Calculated properties

Crystal, Symmetry, Case, Theory, Remark, Result
LuScTa2O8, P2, "+1.6% biaxial strain in the (001) plane, other dimensions held", DFT (PBE), -, ⟨d_NN⟩ 1.988 Å; shortest O–neighbor distance in the first coordination shell 1.912 Å; longest O bond length in the first coordination shell 2.314 Å
rutile SnO2, #136, -, PET-MAD-S 1.6 (machine-learned potential), -, minimum optical phonon frequency ω_min at the Γ point (imaginary modes negative) 116.0 cm-1
GeBiSbTe4, #12, +0.5% isotropic strain within the (010) plane, r2SCAN meta-GGA, "doubtful: the average over energy may be far from the value at the Fermi level itself, and can even change the other way", density of electronic states g(E) within roughly 0.4 eV on either side of the Fermi level 0.410 states/eV per atom
ordered Cd0.8Hg0.2Te, #82, +2% isotropic strain within the (001) plane, DFT (PBEsol), -, a 10.47 Å; lattice constant c 6.313 Å; density 6.180 g/cm³; ⟨d_NN⟩ 2.822 Å; shortest Cd–neighbor distance in the first coordination shell 2.821 Å; longest Cd bond length in the first coordination shell 2.823 Å
Fe6Co intermetallic, #12, +1.6% isotropic strain within the (001) plane, DFT (PBE), -, total magnetic moment per atom 2.35 μB/atom
cobalt palladium boride CoPd3B2, #42, -, optB86b-vdW, -, density of electronic states g(E) within roughly 0.2 eV on either side of the Fermi level 0.636 states/eV per atom; near-E_F spin polarization -30.51 %; maximum atom-resolved spin moment 1.068 Bohr magnetons
rock-salt TiN, #225, -, DFT (PBEsol), without LO-TO splitting, ω_max(Γ) 537 cm-1
tin lead telluride SnPbTe2, #166, -, HSE03, -, calculated lowest direct band-gap energy E_dir 0.499 eV